First-principles data

Task: estimate the phonons alone in r²SCAN, at 300 K result for intermetallic Er$_3$Ni$_3$Cu [Cmcm].
Answer: mean free path of electrons at 300 K 4.45 nm

Task: estimate the phonons alone in PBEsol, at 300 K result for Zr$_4$CN$_3$ [R$\bar{3}$m].
Answer: mean free path of electrons at 300 K 7.0 nm

Task: estimate the phonons alone in PBEsol, at 300 K result for Ti$_3$ZnO (titanium zinc oxide) [P4/mbm].
Answer: mean free path of electrons at 300 K 2.2 nm

Task: estimate the phonons alone in r²SCAN, at 300 K result for Y3Bi2Te [P-3m1].
Answer: mean free path of electrons at 300 K 9.3 nm

Q: What does phonons alone in PBEsol, at 300 K give for ZnIn$_5$S$_8$ (zinc indium sulfide) [F$\bar{4}$3m]?
A: The mean free path of electrons at 300 K is 5.6 nm.

Q: What does phonons alone in PBEsol, at 300 K give for InNbS$_2$ (indium niobium sulfide) [P$\bar{6}$m2]?
A: The mean free path of electrons at 300 K is 7.2 nm.

Task: estimate the the Boltzmann equation for a metal (on r²SCAN's electron-phonon coupling, with PBEsol's spin-orbit correction) result for Y$_3$Te$_4$ (yttrium telluride) [Pbam].
Answer: mean free path of electrons at 300 K 8.8 nm, phonon-limited resistivity at 300 K 61.02 μΩ cm, resistivity at 300 K of a square wire 8 nm wide in r2SCAN, with any correction for spin-orbit coupling 59.7 μΩ cm, Drude lifetime of the electrons at 300 K in r2SCAN, with any correction for spin-orbit coupling 17.5 fs, ratio of the highest to the lowest resistivity by direction in r2SCAN, with any correction for spin-orbit coupling 3.04 and phonon-limited resistivity at 300 K along the best direction in r2SCAN, with any correction for spin-orbit coupling 33.74 μΩ cm

Task: estimate the phonons alone in PBEsol, at 300 K result for Ti2Ge3Si [Pmma].
Answer: mean free path of electrons at 300 K 12.2 nm

Task: estimate the phonons alone in PBEsol, at 300 K result for Zr$_5$CSb$_3$ [P6$_3$/mcm].
Answer: mean free path of electrons at 300 K 2.3 nm

Q: What does phonons alone in PBEsol, at 300 K give for Hf4ZrN5 [I4/m]?
A: The mean free path of electrons at 300 K is 6.2 nm.

Task: estimate the phonons alone in r²SCAN, at 300 K result for TiMoB$_2$ (titanium molybdenum boride) [Amm2].
Answer: mean free path of electrons at 300 K 20.1 nm and phonon-limited resistivity at 300 K 13.63 μΩ cm

Task: estimate the the Boltzmann equation for a metal (on r²SCAN's electron-phonon coupling, with PBEsol's spin-orbit correction) result for intermetallic CaMgPt [Pnma].
Answer: mean free path of electrons at 300 K 17.7 nm, phonon-limited resistivity at 300 K in r2SCAN, with any correction for spin-orbit coupling 12.74 μΩ cm, resistivity at 300 K of a square wire 8 nm wide in r2SCAN, with any correction for spin-orbit coupling 23.7 μΩ cm, Drude lifetime of the electrons at 300 K in r2SCAN, with any correction for spin-orbit coupling 24.8 fs, ratio of the highest to the lowest resistivity by direction in r2SCAN, with any correction for spin-orbit coupling 1.17 and phonon-limited resistivity at 300 K along the best direction in r2SCAN, with any correction for spin-orbit coupling 11.79 μΩ cm